Q: What does SevenNet-l3i5 (machine-learned potential) give for Ni$_{3}$Fe$_{5}$ in #65 (+1.2% biaxial strain parallel to (100))?
A: The strain-induced change in total energy is 3.593 meV/atom and the average in-plane stress (σ$_{xx}$ + σ$_{yy}$)/2 (tensile > 0) is 4.273 GPa.

Task: estimate the SCAN result for MnFe4 in I4/mmm.
Answer: magnetization M 2.8 μ_B/atom

Q: What does DFT (LDA) give for InGa3Se3S in P3m1 (at 3 GPa)?
A: The average volume per atom is 22 Å³/atom.

Q: What does DFT-r2SCAN give for WMoReSe$_{9}$ in #156 (remark: doubtful)?
A: The density of electronic states g(E) within roughly 0.4 eV on either side of the Fermi level is 0.621 states/eV per atom.

Task: estimate the PBE+D3(BJ) result for GeSn$_{3}$S$_{5}$Se$_{3}$ in #6.
Answer: calculated direct band gap 0.560 eV

Task: estimate the DFT-PBE result for CoNiAl in Cm (+2% biaxial strain in the (001) plane).
Answer: largest Co–ligand distance in the first coordination shell 2.951 Å and strain perpendicular to the (001) plane -1.749 %

Task: estimate the DFT (LDA) result for ZrGe$_{2}$SiTe$_{8}$ in #12.
Answer: average volume per atom 28 Å³/atom

Task: estimate the EAM (force field) result for AlNi$_{2}$Co in #160 (remark: doubtful: it relaxed to a cell whose proportions differ from the given one's by over 8%).
Answer: elastic constant C$_{44}$ 35.87 GPa, Poisson's ratio ν$_{H}$ in the Hill approximation 0.328, polycrystalline P-wave velocity 5.045 km/s, transverse sound velocity v$_{t}$ of the polycrystalline aggregate 2.550 km/s and elastic Debye temperature θ$_{D}$ 370.9 K